Calculated properties

* Ni12GeSb3 [#123]: r2SCAN bulk modulus B 194 GPa
* TaMoBC [Cmcm], (010) surface: r2SCAN (remark: on (010), O next to Ta, H to C and Ta) dissociation barrier of adsorbed H2O (r2SCAN) 0.51 eV, r2SCAN transition-state energy for H2O dissociation -0.34 eV
* YNi3Ge3 [#129]: r2SCAN volume per atom 14.9 Å³ per atom
* CrRu3 [#194], (0001)-oriented surface: r2SCAN surface formation energy 2.45 J m-2
* Ni5Pt3 [#10], (001)-oriented surface, slab: large: RPBE RPBE adsorption energy of H -0.35 eV, RPBE adsorption energy of O 0.92 eV, RPBE adsorption energy difference E_ads(H) − E_ads(O) -1.27 eV
* SnGe5 [P-1], (11-1) surface: r2SCAN+rVV10 surface formation energy 1.18 J m-2
* Na21Sr2O(CN2)11(NH2) [#8]: r2SCAN+rVV10 volume per atom 12.9 Å³ per atom
* BaSr2BiI3 [#123], (100)-oriented surface: r2SCAN surface formation energy 0.24 J m-2
* Dy2NiSn6 [#65]: r2SCAN volume per atom 24.0 Å³ per atom
* Ba2Mo2O4(OH)F7 [#1]: r2SCAN formation enthalpy -2.91 eV/atom
* YIr(CN)4 [I4/m]: r2SCAN+rVV10 formation enthalpy -0.28 eV/atom
* ordered AlAs0.5P0.5 [#156], (11-20)-oriented surface: r2SCAN ionization potential 5.71 eV